Calculated properties

Formula; Space group; Functional; Result
CsNiUTe3; Cmcm; r2SCAN+rVV10; "modulus of the nickel nuclear quadrupole coupling e²Qq/h 21.0 MHz; maximum nickel nuclear quadrupole resonance (NQR) frequency 11.3 MHz"
CeYCl3; C2/m; r2SCAN+U; net magnetic moment μ 0.00 μB per atom